First-principles data

DFT-HSE06 run on In4Ga2P3As3 (Pmm2) finished: computed band gap = 0.9 eV
HSE12s run on Mg2Y (Fd-3m) finished: computed band gap = 0.0 eV
HSE03 run on Si3C (R3m), at a pressure of 2.5 GPa finished: computed band gap = 0.0 eV
DFT-HSE06 run on NaScSe2 (R3m) finished: computed band gap = 2.3 eV